We ran DFT (PBEsol) on HfZr2TiO8 in #111 (-1% isotropic strain within the (100) plane) and found that its static k value is 31.1.
When Ge3N2O3 in #63 is calculated with DFT (PBEsol), the static k value is 25.9.
We ran DFT-LDA on BeMgZn2S4 in #111 and found that its static k value is 8.1.
We ran DFT (r2SCAN) on La3TaO7 in C2221 and found that its static k value is 46.2.
When chalcopyrite AgAlSe2 in #122 is calculated with DFT (PBEsol) (remark: doubtful), the static k value is 9.5.
We ran DFT (PBEsol) on ScGa2AlN4 in #82 and found that its static k value is 10.9.
We ran DFT (PBEsol) on MgZn5S4Se2 in #156 and found that its static k value is 9.0.
When Sr2TlIO6 in #146 is calculated with r²SCAN+D3(BJ), the static k value is 12.3.
When CsGaS2 in #166 (same cell size and shape as CsScS2) is calculated with DFT (r2SCAN), the static k value is 31.4.
When Ba4BiAs3O10 in #1 is calculated with DFT (PBEsol), the static k value is 18.2.
When Li2YSbTe4 in #10 is calculated with DFT (PBEsol) (remark: doubtful), the static k value is 51.7.
When ZnAl2SeTe3 in P1 (-2.25% uniaxial strain along [001]) is calculated with DFT (PBEsol), the static k value is 10.8.